crystal  symmetry  system  functional  remark  result
gas-phase dissociative electron attachment e⁻ + BMe(NMe2)2 → B(NMe2)2⁻ + CH3  -  -  CCSD(T)//ωB97X-D3(BJ)  not checked against measurements  thermochemical threshold E_th(0 K) 4.26 eV
the reaction SiH3Cl* → SiH2Cl* + H* on Si-terminated NbSi2(10-12) precovered with 7.8 CH3O per nm²  -  1.53 nm² cell  harmonic transition-state theory on RPBE//rev-vdW-DF2  the surface itself rearranges; the layer rearranges into a higher form than its reference, and a lower one may exist; the barrier may be far too high, as the top wasn't joined to the reactant; no saddle, as the path falls straight to the products  log10 of the reverse rate coefficient in s⁻¹ per surface site at 300 °C, for unit coverages of the reacting species 6.0; log10 of the unblocked reaction probability per gas-surface encounter at 300 °C (no blocking by the layer) -21.6
second transition state in the aqueous oxidation of the Si-Si bond of SiH(SiH3)(OH)-SiH3 (a cluster model of silicon) by peracetic acid with HF  -  3 further explicit waters, etchant at 1 mol/L, its parts already together, multistep oxidation; at this point: Si-O forms, Si-Si breaks, O-O breaks and H transfer  B3LYP-D4/C-PCM  -  interatomic distance r(Si-Si) for the bond to the departing group 2.410 angstrom; imaginary-mode frequency ν_i (magnitude) 274 cm-1
vitreous WO3  -  reaction W-O + HBr → W-Br + H-O of one molecule with one W-O bond, at one 2.02 Å bond picked for a low transition state, with the attacked W bonded to 5 O, and the leaving O to 2 W at an angle of 145° to the bond  r2SCAN+rVV10  this method missed its lab check on reaction energies; a learned potential made the glass; other bonds change too; its cells are open ones, with large voids; the search is unsure in glasses with a metal; the molecule splits at another bond first; the attacked bond doesn't fully break  energy of the product minus that of the free molecule plus the empty glass -0.86 eV
amorphous indium gallium zinc oxide with an atomic ratio of In:Ga:Zn = 3:1:1  -  In atom (bonded to 5 O at 2.00 to 2.25 Å), defect-free, quenched sample 7  HSE06 on r2SCAN geometries  such values missed their lab check, which had only other elements; a learned potential made the glass  C_Q(¹¹⁵In) -247 MHz
the aqueous cleavage of the Sn-O bond of Sn(OH)3-OSi(OH)3 (a cluster model of a silicate of Sn) by F⁻  -  3 further explicit waters, etchant at 1 mol/L, a path on which the metal first binds the new group  LC-ωPBE-D3(BJ)/SMD//B3LYP-D4  this method missed its lab check; the metal has fewer neighbors than in many solids, so may react far more easily than its film; the metal may hold too few waters; ωB97M-V's barriers on metals are below measured ones; forms with a further bridge, which can be much lower, were left out  activation free energy at 25 °C (largest rise from the reactants or any earlier minimum) 43.1 kJ/mol; decadic logarithm of the Eyring–Polanyi rate per bond in s⁻¹ at 25 °C with etchant at 1 mol dm⁻³ 5.2
H interstitial at Si3N4/polar GaN interfaces  -  5.0 Å into the amorphous Si3N4 from interface 1, the Ga face, (0001), of GaN against Si3N4, bonded to 1 N at charge +1, bonded to 1 Si at charge -1, Fermi level at the VBM of GaN, against H2 molecules  DFT (r2SCAN)  one site in one model; its depth differs with its charge; not checked against measurements  defect formation energy in charge state +1 -2.02 eV
In on P's site near the interface of pseudomorphic In0.5Ga0.5As on InP(001)  -  8.1 Å into the InP from interface 1, at a site bonded to 4 In  hybrid DFT (HSE06)  one site in one model; shallow levels aren't counted  most stable defect charge state with the Fermi energy at the valence-band maximum of In0.5Ga0.5As 1 e; charge state with the lowest formation energy for E_F at the CBM of In0.5Ga0.5As -1 e
5-layer MoSe2 stack with AbA CaC AbA BcB CaC stacking  -  sites lettered from the bottom, anions in capitals  DFT-LDA  not checked against measurements; the LDA lacks long-range dispersion  interlayer adhesion energy per interface 12.86 meV Å⁻²
Cu diffusion along the coincidence interface of Ru(0001) with Al-terminated α-Al2O3(0001)  -  matched at 3:1 surface cells, rotated by 30°, Al2O3 strained by -1.6% and -1.6%  DFT (PBEsol)  the same calculation in r2SCAN missed its lab check; an idealized interface; the cell's two interfaces act on each other across the thin layer  Cu–V pair migration energy along [2-1-10] (Ru sites) 2.30 eV; Cu–V pair migration energy along [01-10] (Ru sites) 2.30 eV; Cu interstitial(cy) migration barrier along [2-1-10] 1.30 eV; Cu interstitial(cy) migration barrier along [01-10] 1.30 eV
amorphous indium gallium zinc oxide with an atomic ratio of In:Ga:Zn = 1:4:1  -  Zn atom (neighbours O at 1.88, 2.03, 2.03 and 2.15 Å; nearest metal Ga at 2.82 Å; 2.36 Å from the defect) at an O vacancy (charge +2; the missing O was bonded to 1 Ga and 2 Zn; nearest metals Ga at 2.2 Å, Zn at 2.4 Å, Zn at 2.6 Å, Ga at 3.2 Å and Ga at 3.5 Å)  DFT (r2SCAN)  such values missed their lab check; a learned potential made the glass; includes a lasting rearrangement of the glass  C_Q(⁶⁷Zn) 50.4 MHz; asymmetry parameter η of the electric field gradient tensor 0.39
the aqueous cleavage of the Si-O bond of Si(OSiH3)(OH)F-OSiH3 (a cluster model of SiO2) by OH⁻ with N(CH3)4⁺  -  3 further explicit waters, etchant at 1 mol/L, its parts already together, associative path  ωB97M-V/C-PCM//B3LYP-D4  this method missed its lab check; the change with temperature is unreliable  log₁₀(k_TST/s⁻¹) per bond (80 °C, [preassociated etchant] = 1 M) 4.7
Mo3Si  Pm-3n  Zn on Mo's site  DFT (r2SCAN)  not checked against measurements  solution energy of Zn relative to bulk Zn and bulk Mo 1.92 eV
SiO2(101) (α-cristobalite, 4.9 single silanols/nm²)  -  reaction O-Zr(NEtMe)(OH)2* + H2O → O-Zr(OH)3* + HNEtMe (co-reactant's ligand exchange; following O-H* + Zr(NEtMe)4 → O-Zr(NEtMe)3* + HNEtMe and then O-Zr(NEtMe)3* + H2O → O-Zr(NEtMe)2(OH)* + HNEtMe and then O-Zr(NEtMe)2(OH)* + H2O → O-Zr(NEtMe)(OH)2* + HNEtMe; the grafted Zr is bonded to one O and one OH of the surface), 1.63 nm² cell  transition-state theory on rev-vdW-DF2//r2SCAN+rVV10  r2SCAN+rVV10 missed its lab check on barriers  log_10 k(100 °C) for barrier crossing by the adsorbed reactant (k in s⁻¹) 11.3; log_10 k(200 °C) for barrier crossing by the adsorbed reactant (k in s⁻¹) 11.4; log_10 k(300 °C) for barrier crossing by the adsorbed reactant (k in s⁻¹) 11.4; log_10 k(400 °C) for barrier crossing by the adsorbed reactant (k in s⁻¹) 11.5
3C-SiC  -  H–B defect pair (H_i–B_C), 3C polytype, charge +1, spin 1/2, about C2v symmetry, nucleus: C with 4 Si at 1.88 to 1.90 Å, 3.1 Å from the atom with the most spin, mean of 2 alike  DD-PBE0 on HSE06 geometries  probably depends on the cell's size  isotropic HFCC for ¹³C 7.35 MHz; anisotropic ¹³C HFC A_aniso (A∥ = A_iso + 2A_aniso) 7.62 MHz; Voronoi spin population of the atom 0.069 electrons
rutile GeO2  -  Ag substituting for Ge (Ag_Ge), net spin 1 μB at charge 0 and 2 μB at charge -1  hybrid DFT (HSE06)  from an extrapolated curve; such barriers missed their lab check, and real ones can be far lower  classical hole capture barrier at charge -1 from the configuration coordinate diagram 0.10 eV